Simulation summary

- gas-phase ion-pair formation e⁻ + CH2=CMeCOOMe → CH3OCO⁻ + CH3CCH2⁺ + e⁻, parent molecule: methyl methacrylate: CCSD(T)//ωB97X-D3(BJ) (remark: not checked against measurements) thermochemical threshold energy at 0 K 10.60 eV
- Cl-atom loss on electron ionization of gaseous TaOCl2 (products: TaOCl⁺ + Cl + 2 e⁻): B2GP-PLYP-D3(BJ)//ωB97X-D3(BJ) (remark: not checked against measurements) thermochemical threshold energy at 0 K 13.12 eV
- gas-phase ion-pair formation e⁻ + TiCpMe2 → TiCpMe⁺ + CH3⁻ + e⁻: r²SCAN-D4//ωB97X-D3(BJ) (remark: not checked against measurements) thermochemical threshold energy at 0 K 8.67 eV
- gas-phase electron-impact dissociative ionization Mo(CF3)F5 + e⁻ → Mo(CF3)F4⁺ (rearranged) + F + 2e⁻: ωB97M-V//ωB97X-D3(BJ) (remark: not checked against measurements) thermochemical threshold energy at 0 K 12.39 eV
- gas-phase electron-impact dissociative ionization C6F14 + e⁻ → CF3CF2CFCF2CF2CF3⁺ (rearranged) + F + 2e⁻, parent molecule: perfluorohexane: ωB97M-V//ωB97X-D3(BJ) thermochemical threshold energy at 0 K 14.05 eV
- gas-phase dissociative electron attachment e⁻ + Cu(OMe)2 → Cu(OMe) + OCH3⁻: B2GP-PLYP-D3(BJ)//ωB97X-D3(BJ) (remark: not checked against measurements; the double hybrid and the other functionals disagree) thermochemical threshold energy at 0 K 0.33 eV
- the gas-phase ion-pair formation e⁻ + EtNH2 → CH3CHNH2⁺ + H⁻ + e⁻, parent molecule: ethylamine: CCSD(T)//ωB97X-D3(BJ) (remark: not checked against measurements) thermochemical threshold energy at 0 K 8.84 eV
- gas-phase dissociative electron attachment e⁻ + B(NHMe)3 → B(NHMe)2 + NHMe⁻: PBE0-D3(BJ)//ωB97X-D3(BJ) (remark: not checked against measurements) thermochemical threshold energy at 0 K 4.60 eV
- gas-phase dissociative ionization e⁻ + W(NtBu)(NMe2) → W(NtBu) + NMe2⁺ + 2 e⁻: ωB97M-V//ωB97X-D3(BJ) (remark: not checked against measurements; a ground state's spin is unsure; the ion is taken intact, though it has a lower isomer) thermochemical threshold energy at 0 K 12.17 eV
- gas-phase dissociative ionization e⁻ + Rh(thd)(CO) → Rh(thd) + CO⁺ + 2 e⁻, thd: 2,2,6,6-tetramethyl-3,5-heptanedionato: r²SCAN-D4//ωB97X-D3(BJ) (remark: not checked against measurements; a ground state's spin is unsure) thermochemical threshold energy at 0 K 16.55 eV
- gas-phase dissociative electron attachment e⁻ + HfCp2H → HfCp2 + H⁻: B2GP-PLYP-D3(BJ)//ωB97X-D3(BJ) (remark: not checked against measurements; a ground state's spin is unsure) thermochemical threshold energy at 0 K 2.82 eV
- gas-phase ion-pair formation e⁻ + Ga(hfac) → Ga⁺ + hfac⁻ + e⁻, hfac: hexafluoroacetylacetonato: PBE0-D3(BJ)//ωB97X-D3(BJ) (remark: not checked against measurements) thermochemical threshold energy at 0 K 6.60 eV
- the gas-phase dissociative electron attachment e⁻ + ZnMe(OPh) → ZnMe + OPh⁻: PBE0-D3(BJ)//ωB97X-D3(BJ) (remark: not checked against measurements) thermochemical threshold energy at 0 K 0.88 eV
- gas-phase ion-pair formation e⁻ + BCl2(NEtMe) → BCl(NEtMe)⁺ + Cl⁻ + e⁻: ωB97M-V//ωB97X-D3(BJ) (remark: not checked against measurements) thermochemical threshold energy at 0 K 7.78 eV
- the gas-phase dissociative electron attachment e⁻ + HfFCl3 → HfCl3⁻ + F: PBE0-D3(BJ)//ωB97X-D3(BJ) (remark: not checked against measurements) thermochemical threshold energy at 0 K 5.51 eV
- ScCl2⁻ + F dissociation channel of electron attachment to an isolated ScFCl2 molecule: r²SCAN-D4//ωB97X-D3(BJ) (remark: not checked against measurements) thermochemical threshold energy at 0 K 5.40 eV